Q: What does HISS give for a vacancy of Mo in 2H-MoS2 (P63/mmc) (net spin 0 μB at charge 0 and 1 μB at charge -1) (remark: the spin is unsure; may be a broken-symmetry spin state; this method missed its lab check)?
A: The ε(0/1-) − Ev is 0.19 eV and the Ec − ε(0/1-) is 1.14 eV.

Task: estimate the r²SCAN result for interstitial Ta in monoclinic HfO2 (P21/c) (net spin 0 μB at charge +3 and 1 μB at charge +2) (remark: the spin is unsure; this method missed its lab check).
Answer: ε(3+/2+) − Ev 2.58 eV and Ec − ε(3+/2+) 2.01 eV

Task: estimate the HISS result for O_i in α-quartz silica (net spin 1 μB at charge +1 and 0 μB at charge 0, in a metastable form at charge +1) (remark: this method missed its lab check).
Answer: ε(1+/0) − Ev 1.68 eV and Ec − ε(1+/0) 7.29 eV

Q: What does r²SCAN+rVV10 with spin–orbit coupling give for C_S in free-standing monolayer Janus 2H-MoSSe (remark: such values missed their lab check)?
A: The ε(1+/0) − Ev is -0.32 eV, the Ec − ε(1+/0) is 1.92 eV, the ε(+1/0) − E_vac is -6.13 eV, the ε(0/1-) − Ev is 1.22 eV, the Ec − ε(0/1-) is 0.38 eV and the ε(0/-1) − E_vac is -4.60 eV.

Task: estimate the DD-r²SCAN result for B_i in 4H-silicon carbide (P63mc, No. 186) (net spin 1 μB at charge +2 and 0 μB at charge +1).
Answer: ε(2+/1+) − Ev 1.66 eV and Ec − ε(2+/1+) 1.84 eV

Task: estimate the r²SCAN+rVV10 with HSE06 band edges result for F_Se in 2H-tungsten diselenide (P63/mmc, No. 194) (remark: this method missed its lab check).
Answer: ε(1+/0) − Ev 0.85 eV, Ec − ε(1+/0) 0.65 eV, ε(0/1-) − Ev 1.35 eV and Ec − ε(0/1-) 0.15 eV

Q: What does DD-r²SCAN give for a vacancy of N next to a vacancy of Si in β-Si3N4 (P63/m) (on the N site with 3 Si neighbours at a mean 1.73 Å, net spin 0 μB at charge -1 and 1 μB at charge -2, in a metastable form at charge -1) (remark: a lower electronic state was found; one charge is never the lowest (negative U))?
A: The ε(1-/2-) − Ev is 0.85 eV and the Ec − ε(1-/2-) is 6.10 eV.

Q: What does r²SCAN+rVV10 with spin–orbit coupling give for the cross-layer V_S–W_S complex in freestanding single-layer 2H-WS2 (remark: such values missed their lab check)?
A: The ε(0/1-) − Ev is 1.56 eV, the Ec − ε(0/1-) is 0.15 eV and the ε(0/-1) − E_vac is -4.16 eV.

Q: What does DD-RSH-CAM give for Ti on Ta's site in ferroelectric LiTaO3 (R3c) (remark: less sure for a partly filled d or f shell; this method missed its lab check)?
A: The ε(3+/2+) − Ev is 2.07 eV, the Ec − ε(3+/2+) is 4.55 eV, the ε(1-/2-) − Ev is 5.17 eV and the Ec − ε(1-/2-) is 1.45 eV.

Task: estimate the r²SCAN with HSE06 band edges result for H on F's site in α-AlF3 (R-3c) (remark: the host's gap may be too narrow).
Answer: ε(2+/0) − Ev 4.32 eV and Ec − ε(2+/0) 6.19 eV

Task: estimate the HSE result for K_i in WO3 (tungsten(VI) oxide) (P21/c, No. 14) (remark: a lower state may be missing; a less sure level; the host's gap is unsure; this method missed its lab check).
Answer: ε(1+/0) − Ev 2.97 eV and Ec − ε(1+/0) 0.15 eV

Task: estimate the HSE result for a single V atom substituted for Mo in free-standing monolayer 2H-MoSe2 (remark: such values missed their lab check).
Answer: ε(1+/0) − Ev -0.09 eV, Ec − ε(1+/0) 2.07 eV, ε(+1/0) − E_vac -5.82 eV, ε(0/1-) − Ev 0.67 eV, Ec − ε(0/1-) 1.31 eV and ε(0/-1) − E_vac -5.05 eV

Task: estimate the HSE result for As on S's site in free-standing monolayer 1T-PtS2 (remark: such values missed their lab check).
Answer: ε(1+/0) − Ev 0.11 eV, Ec − ε(1+/0) 2.58 eV, ε(+1/0) − E_vac -6.91 eV, ε(0/1-) − Ev 1.25 eV, Ec − ε(0/1-) 1.44 eV and ε(0/-1) − E_vac -5.77 eV

In experiments on Ge (Fd-3m), the defect level above the valence band is 0.35 eV (for Fe, acceptor, first of two levels) and the defect level below the conduction band is 0.3 eV (for Fe, acceptor).
Task: estimate the r²SCAN result for Fe_Ge in Ge (germanium) (net spin 2 μB at charge 0 and 3 μB at charge -1, in a metastable form at charge -1) (remark: the spin is unsure; may be a broken-symmetry spin state; a lower electronic state was found; depends on the cell's size; this method missed its lab check).
Answer: ε(0/1-) − Ev 0.15 eV and Ec − ε(0/1-) 0.30 eV

Q: What does HSE give for Mn_Ga in GaN (gallium nitride) (net spin 2 μB at charge +2 and 3 μB at charge +1)?
A: The ε(2+/1+) − Ev is 0.46 eV and the Ec − ε(2+/1+) is 2.76 eV.

Q: What does DD-r²SCAN give for the Ga_Si-Zn_Si associate in Si (silicon) (in its lowest form at each charge)?
A: The ε(0/1-) − Ev is 0.23 eV, the pressure coefficient of the energy separation from the VBM up to the (0/-1) level is -2 meV/GPa and the pressure derivative of the (0/-1) level depth below the conduction-band minimum is -15 meV/GPa.

Task: estimate the r²SCAN with HSE06 band edges result for P_i in monoclinic zirconium dioxide (P21/c, No. 14) (remark: a lower state may be missing; the host's gap may be too narrow).
Answer: ε(3+/1+) − Ev 3.05 eV, Ec − ε(3+/1+) 2.15 eV, ε(1+/1-) − Ev 4.01 eV, Ec − ε(1+/1-) 1.19 eV, ε(1-/3-) − Ev 4.26 eV and Ec − ε(1-/3-) 0.95 eV

Q: What does r²SCAN with HSE06 band edges give for Ta_i in α-aluminum oxide (R-3c, No. 167) (remark: a lower state may be missing; spin-orbit coupling matters here, and is left out; less sure for a partly filled d or f shell; a charge may not be stable; the host's gap may be too narrow)?
A: The ε(2-/3-) − Ev is 8.10 eV and the Ec − ε(2-/3-) is 0.01 eV.